DFT results

Pb8Te (space group I4/mmm), (001) surface, 10.0 Å film; r²SCAN; E_vac − EF 3.86 eV
FePt5Zn4(110) surface (space group #123), film 7.9 angstroms in thickness; HSE12; E_vac − EF 4.67 eV
Y2Ni2Cu3(100) surface (space group #12), film 8.8 angstroms in thickness; r²SCAN; E_vac − EF 3.04 eV
Ti2Si(100) surface (space group #140), film 9.1 angstroms in thickness; HSE06; E_vac − EF 2.79 eV
Nb6Mo5Mn(001) surface (space group #71), film 20.2 angstroms in thickness; WC; E_vac − EF 4.22 eV
Hf6MoAl(100) surface (space group #139), film 9.0 angstroms in thickness; HSE06; E_vac − EF 4.03 eV
Pt5Pd3 (space group P4/mmm), (110) surface, 7.8 Å film; optB88-vdW; E_vac − EF 5.68 eV
WPtNi2(100) surface (space group #119), film 3.6 angstroms in thickness; PBEsol; E_vac − EF 5.22 eV